When diethyl disulfide adsorbed on bare W(110) (1.13 nm² cell) is calculated with r2SCAN+rVV10 (remark: a lower, reacted state exists), the change in the cell's dipole moment on adsorption (positive if its positive end points outward) is 0.43 e Å, the adsorption-induced change in work function, ΔW is -0.68 eV, the ZPE correction to E<sub>ads</sub> is -0.05 eV and the harmonic adsorption entropy at 250 °C and 1 bar is -184 J/(mol K). When MoO2Br2 adsorbed on amorphous Al<sub>2</sub>O<sub>3</sub> surface bearing 7.2 OH groups per nm² (1.11 nm² cell) is calculated with r2SCAN+rVV10 (remark: includes a surface proton's move; one patch of a glass that a learned potential made; the slab has a lower form), the change in the cell's dipole moment on adsorption (positive if its positive end points outward) is -0.26 e Å, the ZPE correction to E<sub>ads</sub> is 0.07 eV and the harmonic adsorption entropy at 250 °C and 1 bar is -200 J/(mol K). We ran r2SCAN+rVV10 on MoCl5 adsorbed on pristine Cu(111) (0.88 nm² cell) and found that its change in the cell's dipole moment on adsorption (positive if its positive end points outward) is -0.48 e Å, its adsorption-induced change in work function, ΔW is 1.03 eV, its ZPE correction to E<sub>ads</sub> is 0.00 eV and its harmonic adsorption entropy at 250 °C and 1 bar is -183 J/(mol K). We ran r2SCAN+rVV10 on (diisopropylamino)silane adsorbed on amorphous SiO<sub>2</sub> surface bearing 4.1 OH groups per nm² (1.45 nm² cell) (remark: one patch of a glass that a learned potential made; the reference surface relaxed to a lower form; the slab has a lower form) and found that its change in the cell's dipole moment on adsorption (positive if its positive end points outward) is -0.10 e Å, its ZPE correction to E<sub>ads</sub> is 0.05 eV and its harmonic adsorption entropy at 250 °C and 1 bar is -217 J/(mol K). We ran r2SCAN+rVV10 on (dimethylamino)trimethylsilane adsorbed on amorphous Si<sub>3</sub>N<sub>4</sub> film surface with NH<sub>2</sub> and NH site densities of 4.3 and 4.3 nm⁻², respectively (1.16 nm² cell) (remark: one patch of a glass that a learned potential made; the slab has a lower form) and found that its change in the cell's dipole moment on adsorption (positive if its positive end points outward) is 0.12 e Å, its ZPE correction to E<sub>ads</sub> is 0.05 eV and its harmonic adsorption entropy at 250 °C and 1 bar is -184 J/(mol K). We ran r2SCAN+rVV10 on (diisopropylamino)silane adsorbed on pristine Mo(110) (1.12 nm² cell) and found that its change in the cell's dipole moment on adsorption (positive if its positive end points outward) is 0.44 e Å, its adsorption-induced change in work function, ΔW is -0.74 eV, its ZPE correction to E<sub>ads</sub> is -0.07 eV and its harmonic adsorption entropy at 250 °C and 1 bar is -201 J/(mol K).